β-Si3N4(0001) with a NH2 coverage of 6.0 nm⁻² and a NH coverage of 6.0 nm⁻², etch step (*N)2(*NH)Si(NH2) + HF(g) + H2O(g) → (*N)2SiF(NH2)···*NH2 + H2O(g) (HF adding across the Si-N back bond (to *NH), with H2O as the proton's relay), 1.50 nm² supercell / rev-vdW-DF2//r²SCAN+rVV10 (remark: not checked against measurements) / co-adsorption energy of both molecules before reaction (negative if bound) -1.36 eV / E_rxn, isolated reactants to isolated products 0.55 eV / energy of the separated products relative to the separated reactants, at the most favourable site found 0.30 eV / reaction energy from the separated reactants to the adsorbed products, before desorption -0.11 eV
α-cristobalite SiO2(101) surface with a single-silanol density of 4.9 nm⁻², reaction O-Si(OEt)3* + H2O + H2O → O-Si(OH)(OEt)2* + EtOH + H2O (co-reactant's ligand exchange; following O-H* + Si(OEt)4 → O-Si(OEt)3* + EtOH; the grafted Si is bonded to one O of the surface), 1.63 nm² supercell / ωB97M-V//r²SCAN+rVV10 (remark: not checked against measurements) / co-adsorption energy of both molecules before reaction, negative if bound -1.14 eV / energy of reaction between isolated reactants and isolated products 0.24 eV / best-site reaction energy including product desorption, from separated reactants to separated products (best of the sites found) 0.15 eV / reaction energy from separated reactants to adsorbed products, before desorption -0.41 eV / energy cost of releasing both volatile products from the surface into the gas phase 0.65 eV